{"compound": "AlB3PNAs2", "space_group": "Cm", "method": "r2SCAN", "ΔEf [eV atom⁻¹]": 0.00}
{"compound": "TaTi3C2N2", "space_group": "P3m1", "method": "r2SCAN", "ΔEf [eV atom⁻¹]": -1.07}
{"compound": "WZrSi2", "space_group": "Imm2", "method": "PBEsol", "ΔEf [eV atom⁻¹]": -0.28}
{"compound": "Cu3Al", "space_group": "P63/mmc", "lab value": "Cu3Al (phase not stated): formation enthalpy -16.8 kcal/mol (298 K)", "method": "PBEsol", "ΔEf [eV atom⁻¹]": -0.20}
{"compound": "ZrNiCuAl", "space_group": "P-3m1", "method": "BEEF-vdW", "ΔEf [eV atom⁻¹]": -0.48}
{"compound": "Pb2Ag2SeTeF2", "space_group": "P4mm", "method": "HSE06", "ΔEf [eV atom⁻¹]": -1.07}
{"compound": "Sc2O", "space_group": "P4/nmm", "method": "LDA", "remark": "doubtful: it includes the strain energy of another functional's geometry", "ΔEf [eV atom⁻¹]": -2.24}
{"compound": "WIr7", "space_group": "Fm-3m", "method": "SevenNet-0 (machine-learned potential)", "ΔEf [eV atom⁻¹]": -0.09}
{"compound": "CaY2AlO", "space_group": "P4/mmm", "method": "SCAN+rVV10", "ΔEf [eV atom⁻¹]": -1.52}
{"compound": "BaHgO2", "space_group": "P63/mmc", "method": "vdW-DF2", "ΔEf [eV atom⁻¹]": -1.85}
{"compound": "Li4HF3", "space_group": "Pm-3m", "method": "RPA@r2SCAN", "ΔEf [eV atom⁻¹]": -2.48}
{"compound": "Li3BrICl", "space_group": "Cc", "method": "r2SCAN", "ΔEf [eV atom⁻¹]": -1.79}